cubic La3YO in Pm-3m by WC (remark: doubtful) -> density of states within about 0.2 eV of the Fermi level 0.837 states/eV per atom
NiW3B4 in Cm, +3.6% shear strain between [100] and [010] by MGGAC -> density of states within about 0.2 eV of the Fermi level 0.328 states/eV per atom
monoclinic Zr5Mo in C2/m, biaxially strained by +2.4% in the (001) plane by r2SCAN+D3(BJ)-ATM -> density of states within about 0.2 eV of the Fermi level 1.269 states/eV per atom, energy relative to the unstrained cell 12.89 meV/atom, mean in-plane stress, positive in tension 3.818 GPa
tetragonal ThSiSe in I4/mmm by WC -> density of states within about 0.2 eV of the Fermi level 0.169 states/eV per atom
cubic MgPtPdSi in F-43m by LDA -> density of states within about 0.2 eV of the Fermi level 0.392 states/eV per atom, mean Fermi velocity 8.077 10⁵ m/s
WN in Pm-3m, +1% biaxial strain in the (001) plane by r2SCAN -> density of states within about 0.2 eV of the Fermi level 0.264 states/eV per atom, Drude plasma energy (mean over directions) 5.439 eV, Drude plasma energy (in the basal plane) 5.456 eV, Drude plasma energy (along c) 5.405 eV, resistivity times mean free path, ρλ (mean over directions) 11.90 10⁻¹⁶ Ω m², resistivity times mean free path, ρλ (in the basal plane) 11.87 10⁻¹⁶ Ω m²
cubic Zr6Sn2O in Fm-3m, at the lattice parameters of Ti6Sn2O by r2SCAN -> density of states within about 0.2 eV of the Fermi level 0.953 states/eV per atom
rhombohedral LiTi2C in R3m by r2SCAN+SOC -> density of states within about 0.2 eV of the Fermi level 0.862 states/eV per atom, mean Fermi velocity 2.005 10⁵ m/s
tetragonal Au2Zn in I4/mmm by optB88-vdW -> density of states within about 0.2 eV of the Fermi level 0.269 states/eV per atom, mean Fermi velocity 11.61 10⁵ m/s
tetragonal Ni2B in I4/mcm, biaxially strained by -2% in the (001) plane by HSE06 -> density of states within about 0.2 eV of the Fermi level 0.349 states/eV per atom, energy relative to the unstrained cell 11.14 meV/atom, mean in-plane stress, positive in tension -11.10 GPa
rhombohedral Li2Pb2PSb in R3m by AM05 -> density of states within about 0.2 eV of the Fermi level 0.181 states/eV per atom
orthorhombic VMnIrNi in Pmmm, +1% axial strain in the [100] direction by r2SCAN (remark: doubtful) -> density of states within about 0.2 eV of the Fermi level 0.773 states/eV per atom, mean Fermi velocity 3.228 10⁵ m/s, spin polarisation near the Fermi level -41.03 %, largest spin moment on one atom 3.427 μB, energy relative to the unstrained cell 0.631 meV/atom, uniaxial stress, positive in tension 1.547 GPa